crystal; space group; method; electron density of states mass [m_e]; effective density of conduction states at 300 K [per cm³]; distance to the next conduction band of its spin [eV]; distance to the conduction bottom of the other spin [eV]; hole mass [m_e]; hole density of states mass [m_e]
K2YbMoO4(PO4); Ibca; r2SCAN; 24; 2.9e+21; 0.00; 3.05; 18; 10